First-principles data

* Ti6Rh2N (P21/c): DFT (r2SCAN) R(450 nm) 46 %, R(550 nm) 47 %, R(633 nm) 51 %, R(650 nm) 51 %
* Ba8IrCu2 (No. 12): r²SCAN+rVV10 shortest Cu–Cu distance 2.43 Å, NN Ba–Ir separation 2.98 Å, NN Ba–Cu separation 3.25 Å
* Y6Pd2In (No. 71): DFT (r2SCAN) real relative permittivity (n² − k²) at 633 nm -3.7, ε2 at 633 nm 17
* CaY2Ag6 (No. 191): DFT (r2SCAN) ωp 4.44 eV, rms band velocity at the Fermi level 5.53 ×10⁵ m/s, interconnect figure of merit ρλ 14.8 ×10⁻¹⁶ Ω m², lowest plasma frequency ωp 3.40 eV, largest principal value of ωp 4.88 eV, ρλ product along the best axis 12.9 ×10⁻¹⁶ Ω m²